reaction Mo(C6H6)* + O* → Mo* + cyclo[CH(O)CHCHCHCHCH]* on Mo(321) | optB88-vdW//rev-vdW-DF2 (remark: the same calculation in rev-vdW-DF2 missed its lab check; the barrier may be far too high, as the path may not begin at the reactant's lowest pose; only an estimate, as no saddle converged) | ETS − EIS, with the reactants adsorbed separately as the initial state: 2.39 eV
the reaction Ru(hfac)2* + O* → Ru(CF3C(O)CC(CF3)O)(hfac)* + OH* on Ru(0001), hfac: hexafluoroacetylacetonate | rev-vdW-DF2 (remark: this method missed its lab check) | ETS − EIS, with the reactants adsorbed separately as the initial state: 2.08 eV